Formula & Symmetry & Method & Result \\
\hline
Cr$_2$V$_5$Ta & I4/mmm, No. 139 & DFT (PBEsol) & density of states within about 0.4 eV of the Fermi level 1.301 states/eV per atom; shear modulus (Hill average) 20.80 GPa; Young's modulus (Hill average) 60.43 GPa; highest zone-centre vibration of the computed cell 305.3 cm⁻¹; energy of mixing from V3Cr and Ta3Cr in the P4/mmm structure 32.78 meV/atom; Poisson's ratio (Hill average) 0.453 \\
Nb$_3$Ti$_3$Ge$_4$ & Amm2, No. 38 & EV93 & density of states within about 0.4 eV of the Fermi level 0.442 states/eV per atom \\